Simulation summary

asymmetric 38.8° grain boundary (-8 -11 10)/(16 -5 -2) (Σ95) in bcc Mo
functional: GGA-PBEsol
remark: not checked against measurements
GBE: 2.2 J/m²

Σ21 (4-21)[11-2] symmetric tilt grain boundary in CsCl-type RuAl
functional: RPBE
remark: not checked against measurements
grain boundary formation energy: 1.518 J/m²